DFT results

Crystal & Symmetry & System & Method & Remark & Result \\
\hline
β-Si$_{3}$N$_{4}$ & - & Sb$_{N}$, charge 0, on the N site with 3 Si at 1.73 to 1.74 Å, atom: N with 3 Si at 1.76 Å, 4.8 Å from the defect & HSE06 ΔSCF on r²SCAN geometries & such values missed their lab check & nitrogen 1s core-electron binding energy minus its value at the same site in the defect-free lattice 0.34 eV; ΔE$_{B}$(N 1s) relative to the perfect-crystal N site average 0.44 eV \\
OH-terminated α-cristobalite SiO$_{2}$(101) bearing 4.9 single Si–OH groups per square nanometer & - & N atom (in C7H20HfN3; bonded to 2 C and Hf; one of 2 alike) of the adsorbed product of the step O-Hf(NEtMe)3* + MeNH2 → O-Hf(NHMe)(NEtMe)2* + HNEtMe (earlier: Hf(NEtMe)4 binds at O-H and loses NEtMe as HNEtMe), areal coverage of 0.61 per square nanometer & HSE06 ΔSCF on r²SCAN+rVV10 geometries & not checked against measurements; the product may have lower forms & N 1s binding energy shift vs. N bound to 2 C and Hf in gaseous TEMAH 0.02 eV \\
amorphous HfO$_{2}$ bearing 6.7 OH groups per square nanometer & - & N atom (bonded to 2 C and Sn; one of 2 alike) of intact adsorbed Sn(NMe2)4, areal coverage of 0.84 per square nanometer & HSE06 ΔSCF on r²SCAN+rVV10 geometries & not checked against measurements; one small patch, and a learned potential made the glass; at best metastable, as a reacted form is lower; a bond of the surface opens & N 1s core-electron binding energy shift (ΔCEBE) relative to N attached to 2 C and one Sn in gaseous Sn(N(CH3)2)4 -0.84 eV \\
TiN(001)/m-HfO$_{2}$(010)/TiN(001) stack with 7.5 extra O atoms per nm² & - & N atom (bonded to 5 Ti at 1.89 to 2.33 Å and 1 Al at 2.28 Å; bonded to the added Al; 0.3 Å into the electrode from the electrode's outer plane) at Al on N's site (in the electrode's outer plane) in a stack & PBEsol ΔSCF on r²SCAN geometries & atoms' shifts narrowly missed their lab check; one small model of the interface; includes a wider rearrangement of the stack; atoms move off their sites & ΔBE (N 1s, same atom, with defect minus without) 0.99 eV; initial-state contribution to the N 1s core-level shift relative to the same atom without the defect 0.83 eV; final-state contribution to the N 1s core-level shift relative to the same atom without the defect 0.16 eV \\
bare Ir(111) & - & N atom (bonded to H and 2 C, and to Ir of the surface) of intact adsorbed pyrrole, coverage 0.98 per nm² & r²SCAN ΔSCF on r²SCAN+rVV10 geometries & not checked against measurements & core-level N 1s binding-energy shift (relative to N bonded to H and 2 C in gaseous pyrrole, after adding the adsorbate-free surface's work function) -0.35 eV; initial-state part of the N 1s shift (relative to N bonded to H and 2 C in gaseous pyrrole, after adding the adsorbate-free surface's work function) 2.76 eV; final-state (screening) part of the N 1s shift (relative to N bonded to H and 2 C in gaseous pyrrole, after adding the adsorbate-free surface's work function) -3.11 eV \\
β-Ga$_{2}$O$_{3}$ & C2/m & N$_{i}$, charge -1, on the O site with 3 Ga at 1.84 to 1.94 Å, atom: N with 1 O at 1.44 Å and 3 Ga at 1.91 to 1.99 Å, part of the defect & r²SCAN ΔSCF & such values missed their lab check & N 1s core-level shift with respect to N_O in the -1 charge state 2.44 eV; initial-state component of the N 1s XPS chemical shift, referenced to nitrogen substituting for oxygen in the -1 charge state 2.26 eV; final-state contribution to the N 1s core-level shift relative to N on the O site in charge state -1 0.18 eV \\
clean amorphous InGaZnO$_{4}$ surface & - & N atom (bonded to 2 C and Hf, and to Ga of the surface) of intact adsorbed Hf(NMe2)4, areal coverage of 0.86 per square nanometer & r²SCAN ΔSCF on r²SCAN+rVV10 geometries & not checked against measurements; one small patch, and a learned potential made the glass; partly dissociated, with a bond stretched by over 18% & N 1s CLS vs. the N site with one Hf and 2 C as bonded neighbours in gas-phase TDMAHf 1.11 eV; initial-state term of ΔE$_{B}$(N 1s), referenced to N coordinated to 2 C and Hf in the free Hf(NMe₂)₄ molecule 2.20 eV; N 1s binding-energy shift due to final-state effects, relative to nitrogen bonded to 2 C and Hf in gaseous tetrakis(dimethylamido)hafnium -1.09 eV \\
SiO2 on Si3N4 (model 2) & - & N atom (bonded to 3 Si at 1.70 to 1.84 Å; 1.7 Å from the defect's centre; 1.3 Å into the amorphous Si3N4 from the interface) at a Si dangling bond (backed by three N) (charge +1; 2.5 Å into the amorphous Si3N4 from the interface) in a stack & r²SCAN ΔSCF on HSE06 geometries & atoms' shifts narrowly missed their lab check; one small model of the interface & ΔBE (N 1s, same atom, with defect minus without) 1.38 eV \\
Al$_{2}$O$_{3}$ on (0001)-oriented GaN & - & N atom (bonded to 4 Ga at 1.94 to 1.97 Å; 1.5 Å into the GaN from the interface at the Ga face (0001) of GaN) in a stack & r²SCAN ΔSCF on HSE06 geometries & atoms' shifts narrowly missed their lab check; one small model of the interface; the glass has partly ordered & N 1s chemical shift from the average binding energy in the bulk-like region of the GaN 0.02 eV \\
clean (0001) surface of ruthenium & - & N atom (bonded to 2 H and C, and to Ru of the surface) of intact adsorbed MeNH2, areal coverage of 0.99 per square nanometer & RPBE ΔSCF on r²SCAN+rVV10 geometries & not checked against measurements & core-level N 1s binding-energy shift (relative to N bonded to 2 H and C in gaseous MeNH2, after adding the adsorbate-free surface's work function) -0.38 eV \\
GaN(0001) with 75% F coverage relative to the top-layer Ga sites & - & surface N atom (bonded to 4 Ga; 2.3 Å below the surface's top heavy atom; one of 7 alike) & r²SCAN ΔSCF on r²SCAN+rVV10 geometries & its lab check passed, but had no case like this; the slab has an unscreened polarization field; the slab's own field lowers the top's lines by roughly 0.2 eV against the substrate's & N 1s binding energy shift relative to the substrate peak 0.05 eV; N 1s initial-state shift vs. the substrate line 0.07 eV \\
wurtzite AlN & P6$_{3}$mc & v$_{N}$-H$_{i}$, charge 0, atom: N with 4 Al at 1.89 to 1.92 Å, 3.0 Å from the defect & HSE06 ΔSCF on r²SCAN geometries & such values missed their lab check & N 1s BE shift vs. pristine crystal 0.04 eV \\
Si-terminated bare CoSi$_{2}$(111) surface (outermost trilayer Si-Co-Si) & - & N atom (bonded to 2 H and N) of intact adsorbed N2H4, areal coverage of 0.91 per square nanometer & PBEsol ΔSCF on r²SCAN+rVV10 geometries & not checked against measurements & N 1s binding energy shift with respect to N bound to 2 H and another N in gaseous N$_{2}$H$_{4}$ (adsorbate-free surface's work function added) -1.00 eV \\
cubic diamond (C) & - & N$_{C}$-O$_{C}$, charge +1, atom: N with 3 C at 1.46 Å, part of the defect & HSE06 ΔSCF on r²SCAN geometries & such values missed their lab check & N 1s core-level shift with respect to N_C in the +1 charge state -3.48 eV \\
clean Si(100)-p(2×2) with buckled dimers & - & N atom (in C6H16NSi; bonded to 2 C and Si, and to Si of the surface) of reacted SiH3(NiPr2) (split into C6H16NSi (on Si) and H (on Si)), areal coverage of 0.85 per square nanometer & PBEsol ΔSCF on r²SCAN+rVV10 geometries & not checked against measurements; other products may be lower & N 1s binding energy shift relative to N bonded to 2 C and Si in gas-phase SiH$_{3}$(NiPr$_{2}$) 1.22 eV \\
Si$_{3}$N$_{4}$/GaN stack with interfaces on the polar GaN faces & - & N atom (bonded to 3 Si at 1.72 to 1.76 Å; 1.5 Å into the amorphous Si3N4 from the interface at the N face (000-1) of GaN) in a stack & PBEsol ΔSCF on HSE06 geometries & atoms' shifts narrowly missed their lab check; one small model of the interface; includes this model's interface dipole & N 1s chemical shift from the average binding energy in the bulk-like region of the GaN 0.10 eV; N 1s core-level shift in the initial-state approximation, referenced to the mean line inside the GaN -0.67 eV; screening contribution to the N 1s binding energy shift relative to the average in the GaN interior 0.77 eV \\